Task: estimate the r²SCAN+rVV10 result for Br5 I1 La2 (space group #6).
Answer: distance between the nearest lanthanum and bromine atoms 3.07 angstrom and distance between the nearest lanthanum and iodine atoms 3.30 angstrom

Task: estimate the r²SCAN result for Mn1 Pt12 Sn3 (space group #123).
Answer: distance between the nearest manganese and platinum atoms 2.77 angstrom, first-neighbor distance r(Pt–Pt) 2.77 angstrom and distance between the nearest platinum and tin atoms 2.82 angstrom